{"formula": "Al8Cu4Mg", "sg": "I4/mmm", "xc": "r²SCAN", "shear modulus [GPa]": 57.7, "Young's modulus [GPa]": 147, "Poisson ratio": 0.27, "density [g/cm³]": 4.28, "hydrostatic bulk modulus [GPa]": 107, "universal anisotropy index": 0.08}
{"formula": "Au4Pd3Ti2", "sg": "C2/m", "xc": "r²SCAN", "permittivity at 633 nm (ε1)": 11, "permittivity at 633 nm (ε2)": 27}
{"formula": "MnCoCuZn", "sg": "F-43m", "xc": "r²SCAN", "wavelength (dip in reflectance) [nm]": 430, "reflectance (dip in reflectance) [%]": 35}
{"formula": "Gd4Sr3O9", "sg": "R3", "xc": "r²SCAN", "gap slope with pressure [meV/GPa]": 13.6, "calculated gap slope with log volume [eV]": -1.54, "calculated least direct gap slope with log volume [eV]": -1.85, "log moment slope with log volume": 0.02, "hydrostatic bulk modulus [GPa]": 113}
{"formula": "PtTaZr2", "sg": "P4/mmm", "xc": "r²SCAN", "reflectance (450 nm) [%]": 55, "reflectance (550 nm) [%]": 62, "reflectance (633 nm) [%]": 64, "reflectance (650 nm) [%]": 65}
{"formula": "CsHo(SeO4)2", "sg": "P-3", "xc": "r²SCAN", "mean Bader basin volume (Cs) [Å³]": 37.5, "mean Bader basin volume (Ho) [Å³]": 13.3, "mean Bader basin volume (Se) [Å³]": 8.5, "mean Bader basin volume (O) [Å³]": 18.4}
{"formula": "WCaON2", "sg": "P1", "xc": "r²SCAN", "mean Bader charge (Ca) [e]": 1.58, "mean Bader charge (W) [e]": 2.70, "mean Bader charge (O) [e]": -1.32, "mean Bader charge (N) [e]": -1.48}
{"formula": "Rb2SrGeBr6", "sg": "P21/c", "xc": "r2SCAN+rVV10", "formation energy [eV per atom]": -1.7}
{"formula": "Ga2Zn4Sr", "sg": "Cmmm", "xc": "r²SCAN", "resistivity times mean free path along worst axis [×10⁻¹⁶ Ω m²]": 15.0}
{"formula": "SnLi2K2Te4", "sg": "Fmm2", "xc": "r2SCAN+rVV10", "band centre from the valence band top (filled shells, Te 5s) [eV]": -10.15, "electrons per atom (filled shells, Te 5p)": 4.8, "band centre from the valence band top (filled shells, Te 5p) [eV]": -1.43}
{"formula": "ScZrPt4Si2", "sg": "Amm2", "xc": "r²SCAN", "plasma frequency [eV]": 3.24, "rms Fermi velocity [×10⁵ m/s]": 4.78, "resistivity times mean free path [×10⁻¹⁶ Ω m²]": 23.9, "lowest plasma frequency [eV]": 2.25, "highest plasma frequency [eV]": 3.97, "resistivity times mean free path along best axis [×10⁻¹⁶ Ω m²]": 18.4}
{"formula": "ScZrB24", "sg": "R-3m", "xc": "r²SCAN", "nearest neighbours (B–B) [Å]": 1.68, "nearest neighbours (Sc–B) [Å]": 2.75, "nearest neighbours (Zr–B) [Å]": 2.75}
{"formula": "VNbSrO6", "sg": "P3", "xc": "HSE", "calculated band gap [eV]": 4.4}
{"formula": "Ra2CrPuO6", "sg": "Fm-3m", "xc": "r2SCAN+U", "energy above hull [meV/atom]": 3, "density [g/cm³]": 9.51, "formation energy with spin-orbit coupling [eV/atom]": -3.013}
{"formula": "Pb2Tl2Te3", "sg": "C2/m", "xc": "r2SCAN+rVV10", "electrons per atom (filled shells, Tl 6s)": 1.8, "band centre from the valence band top (filled shells, Tl 6s) [eV]": -5.11, "electrons per atom (filled shells, Tl 6p)": 1.3, "electrons per atom (filled shells, Pb 6s)": 1.9, "band centre from the valence band top (filled shells, Pb 6s) [eV]": -7.75, "electrons per atom (filled shells, Pb 6p)": 1.8}
{"formula": "Hf2NpNa3N6", "sg": "C2/m", "xc": "r²SCAN", "electron effective mass [electron masses]": 19.00}